Simulation summary

Calculations on the (0001) surface of hexagonal ZnIr3U2 [P63/mmc] with r2SCAN yield an E_surf of 1.82 J/m².
Calculations on cubic IrCaO3F [Pn-3] with r2SCAN yield a crystallographic density Dx of 7.03 g/cc, an energy above the convex hull of competing phases of 56 meV per atom, a cohesive energy (E_coh) of 5.17 eV atom⁻¹ and a density of states at the Fermi energy of 0.19 per eV per atom.
With r2SCAN, we obtain for monoclinic MoZr3N5 [P21/m] an enthalpy of formation of -1.48 eV atom⁻¹.
With r²SCAN+rVV10, we obtain for monoclinic InPtS4 [C2/m] an average volume per atom of 21.1 Å³/atom.
With r²SCAN+rVV10, we obtain for orthorhombic BO [Pnnm] a modulus of rigidity (G) of 37 GPa and a Young's modulus of elasticity of 93 GPa.
With r2SCAN, we obtain for orthorhombic Sn2AlCu [Cmce] an average volume per atom of 21.0 Å³/atom.
Calculations on trigonal Ta2BeO6 [P321] with HSE06 yield a calculated direct band gap of 5.08 eV.
Calculations on triclinic MoCoF7 [P-1] with r²SCAN+U+rVV10 yield a maximum local magnetic moment of 2.63 Bohr magnetons, a magnetic polarization J of 0.00 T and an energy gain of the FM state over the most stable alternative spin configuration of -17 meV per magnetic atom.
With r²SCAN+rVV10, we obtain for Ag2Cu2O2(SeO3) [P-1] a crystallographic density Dx of 6.55 g/cc, an energy above the convex hull of competing phases of 60 meV per atom and a cohesive energy (E_coh) of 3.77 eV atom⁻¹.
Calculations on triclinic VY2Te5 [P-1] with r²SCAN+rVV10 yield an enthalpy of formation of -1.19 eV atom⁻¹.
Calculations on BiSbS3 [R3m] with r²SCAN+rVV10 yield an enthalpy of formation of -0.33 eV atom⁻¹.
With r2SCAN, we obtain for monoclinic InYBa3Sb4 [C2/m] (remark: without spin-orbit coupling) a calculated electronic band gap of 0.11 eV.
Calculations on triclinic MoGaTe2 [P1] with r²SCAN+rVV10 yield a total magnetic moment per atom of 0.00 μ_B/atom.
With r²SCAN+rVV10, we obtain for CuMoS2 [P2/c] an enthalpy of formation of -0.47 eV atom⁻¹.
With DD-RSH-CAM with spin-orbit coupling, we obtain for hexagonal BaCl2 [P63/mmc] a calculated bandgap difference (lowest direct − fundamental, DD-RSH-CAM) of 0.08 eV.
With r2SCAN, we obtain for tetragonal BeFeSi [P4/nmm] a total magnetic moment per atom of 0.71 μ_B/atom.